## bare Pt(111), one impact of a neutral 4 eV Xe atom, incident at 45° from the normal, on a line that passes 1.84 Å from Pt at the top and 1.91 Å from Pt at the top, slab at 0 K, depths below the host's highest atom, negative above it
r²SCAN molecular dynamics results
remark: one trajectory, not a mean
distance from the projectile to the nearest atom at 142.7 fs: 2.38 Å
distance from the projectile to the nearest atom at 172.7 fs: 2.65 Å
distance from the projectile to the nearest atom at 244.7 fs: 2.84 Å
distance from the projectile to the nearest atom at 316.7 fs: 3.53 Å
distance from the projectile to the nearest atom at 388.7 fs: 4.10 Å
distance from the projectile to the nearest atom at 460.7 fs: 4.75 Å

## clean W(100) surface, one impact of a neutral 15 eV He atom, target at 0 K, bombarded at normal incidence, line of incidence 0.93 Å from W in the surface plane and 1.44 Å from W 1.5 Å beneath it, depth zero at the highest host atom, negative on the vacuum side
r²SCAN molecular dynamics results
remark: one trajectory, not a mean
distance from the projectile to the nearest atom at 0.5 fs: 3.50 Å
distance from the projectile to the nearest atom at 2.9 fs: 2.88 Å
distance from the projectile to the nearest atom at 5.3 fs: 2.27 Å
distance from the projectile to the nearest atom at 7.8 fs: 1.70 Å
distance from the projectile to the nearest atom at 10.5 fs: 1.27 Å
distance from the projectile to the nearest atom at 13.6 fs: 1.53 Å

## bare Si(100) p(2x2) slab with tilted dimers, one impact of a neutral 5 eV F atom, target at 0 K, bombarded at normal incidence, line of incidence 1.79 Å from Si in the surface plane and 0.84 Å from Si 1.4 Å beneath it, depth zero at the highest host atom, negative on the vacuum side
r²SCAN molecular dynamics results
remark: one trajectory, not a mean
distance from the projectile to the nearest atom at 39.1 fs: 1.59 Å
distance from the projectile to the nearest atom at 48.7 fs: 1.68 Å
distance from the projectile to the nearest atom at 71.9 fs: 1.62 Å
distance from the projectile to the nearest atom at 105.4 fs: 2.30 Å
distance from the projectile to the nearest atom at 171.1 fs: 2.02 Å
distance from the projectile to the nearest atom at 243.1 fs: 2.13 Å

## bare monoclinic HfO2(-111), one impact of a neutral 5 eV F atom, incident along the normal, aimed at a point 0.1 Å from the highest Hf atom, on a line that passes 1.69 Å from O at the top and 0.10 Å from Hf 0.9 Å below the top, slab at 0 K, depths below the host's highest atom, negative above it
r²SCAN molecular dynamics results
remark: one trajectory, not a mean
distance from the projectile to the nearest atom at 1.2 fs: 3.50 Å
distance from the projectile to the nearest atom at 9.9 fs: 2.96 Å
distance from the projectile to the nearest atom at 18.3 fs: 2.47 Å
distance from the projectile to the nearest atom at 26.2 fs: 2.05 Å
distance from the projectile to the nearest atom at 34.9 fs: 1.50 Å
distance from the projectile to the nearest atom at 38.9 fs: 1.59 Å